Calculated properties

Compound & Case & Method & Result \\
\hline
an isolated pair of neutral V and La atoms & lowest electronic state found, spin-unrestricted & scalar-relativistic r²SCAN & total spin squared ⟨S²⟩ at an interatomic distance of 1.3 Å 1.00; total spin squared ⟨S²⟩ at an interatomic distance of 1.4 Å 1.00; total spin squared ⟨S²⟩ at an interatomic distance of 1.5 Å 1.00; total spin squared ⟨S²⟩ at an interatomic distance of 1.6 Å 1.00; total spin squared ⟨S²⟩ at an interatomic distance of 1.8 Å 1.00; total spin squared ⟨S²⟩ at an interatomic distance of 2 Å 2.11 \\
pair of neutral Ga and Tl atoms in vacuum & spin treatment: unrestricted, state: lowest found & scalar-relativistic r²SCAN & total spin squared ⟨S²⟩ at an interatomic distance of 2.4 Å 2.01 \\